Calculated properties

HSE06 ΔSCF on r²SCAN+rVV10 geometries predicts that a C atom (in C6H18ClInSbSi2; bonded to 3 H and Si; one of 6 alike) of the adsorbed product of the step O-InCl2* + Sb(SiMe3)3 → O-InCl(Sb(SiMe3)2)* + SiMe3Cl (earlier: InCl3 monomer binds at O-H and loses Cl as HCl) on (101) surface of α-cristobalite SiO<sub>2</sub> with a single-silanol density of 4.9 nm⁻² (coverage 0.61 per nm²) (remark: its lab check passed, but had no case like this; the product may have lower forms; less sure, as electrons probably drifted into a level that the hole pulls down) has a C 1s binding energy (referenced to the vacuum level of the adsorbate-free surface, calibrated to one measured line) of 289.76 eV.
PBEsol ΔSCF on r²SCAN+rVV10 geometries predicts that a C atom (in C4H10AlO; bonded to 3 H and Al) of the adsorbed product of the step Ge-H* + AlMe2(OiPr) → Ge-AlMe(OiPr)* + CH4 on 2×1-reconstructed Ge(100) slab with both atoms of every dimer singly H-terminated (coverage 0.78 per nm²) (remark: its lab check passed, but had no case like this; the product may have lower forms) has a C 1s binding energy (referenced to the vacuum level of the adsorbate-free surface, calibrated to one measured line) of 288.41 eV.
r²SCAN ΔSCF on r²SCAN+rVV10 geometries predicts that a C atom (bonded to 3 H and N; one of 2 alike) of intact adsorbed SiMe3(NMe2) on fluorinated monoclinic HfO2(001), with 7.6 bridging F per nm² (coverage 0.95 per nm²) (remark: its lab check passed, but had no case like this; one of several forms of this termination; the surface is metastable, as it has a lower form) has a C 1s binding energy (referenced to the vacuum level of the adsorbate-free surface, calibrated to one measured line) of 290.91 eV.
r²SCAN ΔSCF on r²SCAN+rVV10 geometries gives a C atom (bonded to 2 H and 2 C) of intact adsorbed (3-aminopropyl)triethoxysilane on (0001) surface of ruthenium with every fcc hollow occupied by one hydrogen atom (coverage 0.63 per nm²) (remark: its lab check passed, but had no case like this; at best metastable, as a reacted form is lower; the hole is probably overscreened in this small cell) a C 1s binding energy (referenced to the Fermi level, calibrated to one measured line) of 285.25 eV.
PBEsol ΔSCF on r²SCAN+rVV10 geometries predicts that a C atom (in C2H5Zn; bonded to 3 H and C) of the adsorbed product of the step O-H* + ZnEt2 → O-ZnEt* + C2H6 on TiN(111) covered by 2/3 ML O + 1/3 ML OH, both on the N sites that continue the bulk lattice (coverage 1.08 per nm²) (remark: its lab check passed, but had no case like this; an idealized termination; the product may have lower forms; the hole is probably overscreened in this small cell) has a C 1s binding energy (referenced to the Fermi level, calibrated to one measured line) of 285.61 eV.
PBEsol ΔSCF on r²SCAN+rVV10 geometries predicts that a C atom (in C8H20N2Si; bonded to 2 H, N and C; C-N 1.49 Å, C-C 1.52 Å) of reacted SiH2(NEt2)2 (split into C8H21N2Si (on Mo) and H (on Mo)) on clean Mo(110) (coverage 0.65 per nm²) (remark: its lab check passed, but had no case like this; other products may be lower) has a C 1s binding energy (referenced to the Fermi level, calibrated to one measured line) of 285.88 eV.
HSE06 ΔSCF on r²SCAN+rVV10 geometries gives a C atom (in C6H17N2Si; bonded to 3 H and N; C-N 1.49 Å) of reacted SiMe2(NMe2)2 (split into C6H17N2Si (on N and Si) and H (on N)) on clean β-Si<sub>3</sub>N<sub>4</sub>(0001) surface (coverage 0.67 per nm²) (remark: its lab check passed, but had no case like this; the surface is metastable, as it has a lower form; other products may be lower) a C 1s binding energy (referenced to the vacuum level of the adsorbate-free surface, calibrated to one measured line) of 290.68 eV.
HSE06 ΔSCF on r²SCAN+rVV10 geometries predicts that a C atom (bonded to H, N and C; one of 2 alike) of intact adsorbed pyridine on pristine (1-102) facet of α-phase Al<sub>2</sub>O<sub>3</sub> (coverage 0.82 per nm²) (remark: less sure, as electrons probably drifted into a level that the hole pulls down) has a C 1s binding energy (referenced to the vacuum level of the adsorbate-free surface, calibrated to one measured line) of 291.70 eV.
PBEsol ΔSCF on r²SCAN+rVV10 geometries predicts that a C atom (in C2H5O; bonded to 3 H and C) of the adsorbed product of the step OH* + EtOH → OEt* + H2O on hydroxylated anatase TiO<sub>2</sub>(001) at a terminal OH coverage of 4.7 nm⁻² (coverage 0.78 per nm²) (remark: the real surface's full reconstruction is left out; the product may have lower forms) has a C 1s binding energy (referenced to the vacuum level of the adsorbate-free surface, calibrated to one measured line) of 290.04 eV.
r²SCAN ΔSCF on r²SCAN+rVV10 geometries gives a C atom (bonded to 3 H and C; one of 8 alike) of intact adsorbed Ti(OiPr)4 on uncovered, distorted (100) face of TaN in its cubic phase (coverage 0.65 per nm²) (remark: its lab check passed, but had no case like this; the thin slab distorts; the surface is metastable, as it has a lower form; the slab is probably too thin, so it may be 0.4 eV off; the hole is probably overscreened in this small cell) a C 1s binding energy (referenced to the Fermi level, calibrated to one measured line) of 285.81 eV.
r²SCAN ΔSCF on r²SCAN+rVV10 geometries gives a C atom (bonded to 3 H and C) of intact adsorbed Pt(MeCp)Me3 on hydroxylated monoclinic ZrO<sub>2</sub>(-111) surface (4.5 bridging OH/nm²) (coverage 0.75 per nm²) (remark: its lab check passed, but had no case like this) a C 1s binding energy (referenced to the vacuum level of the adsorbate-free surface, calibrated to one measured line) of 289.95 eV.
r²SCAN ΔSCF on r²SCAN+rVV10 geometries predicts that a C atom (in C5H14NOSn; bonded to 3 H and C; one of 2 alike) of the adsorbed product of the step O-Sn(iPr)(NMe2)2* + H2O → O-Sn(iPr)(NMe2)(OH)* + HNMe2 (earlier: Sn(iPr)(NMe2)3 binds at O-H and loses NMe2 as HNMe2) on hydroxylated wz-ZnO(0001) (5.6 μ-OH nm⁻²) (coverage 0.92 per nm²) (remark: its lab check passed, but had no case like this; the slab has an unscreened polarization field; the slab's own field lowers the top's lines by roughly 0.2 eV against the substrate's; the product may have lower forms) has a C 1s binding energy (referenced to the vacuum level of the adsorbate-free surface, calibrated to one measured line) of 288.23 eV.
RPBE ΔSCF on r²SCAN+rVV10 geometries gives a C atom (in C6H18HfN3; bonded to 3 H and N; one of 6 alike) of the adsorbed product of the step Hf(NMe2)4 → Hf(NMe2)3* + NMe2* on clean Pt(111) (coverage 0.94 per nm²) (remark: its lab check passed, but had no case like this; the program warned about the relaxation's electronic state; the product may have lower forms; the hole is probably overscreened in this small cell; a charge-transfer final state, so the main line may lie higher) a C 1s binding energy (referenced to the Fermi level, calibrated to one measured line) of 285.70 eV.
HSE06 ΔSCF on r²SCAN+rVV10 geometries gives a C atom (bonded to 3 H, and to Al of the surface) of intact adsorbed InMe3 on AlN (0001) face with adsorbed fluorine (F/top-layer Al atomic ratio = 0.75) (coverage 1.00 per nm²) (remark: its lab check passed, but had no case like this; the slab has an unscreened polarization field; partly dissociated, with a bond stretched by over 18%; the slab's own field lowers the top's lines by roughly 0.55 eV against the substrate's; at best metastable, as a reacted form is lower; a bond of the surface opens) a C 1s binding energy (referenced to the vacuum level of the adsorbate-free surface, calibrated to one measured line) of 289.47 eV.